DFT results

amorphous SiO2 with 4.1 OH per nm², bis(cyclopentadienyl)dimethylhafnium adsorbed on a full inhibitor layer of acetic acid (bound by AcOH + OH* → C2H3O2* + H2O; 3.4 per nm²), 1.45 nm² cell by ωB97M-V//r²SCAN+rVV10 (remark: not checked against measurements; one patch of a glass that a learned potential made; the slab has a lower form) => adsorption energy for molecular (undissociated) adsorption, negative if favorable -0.90 eV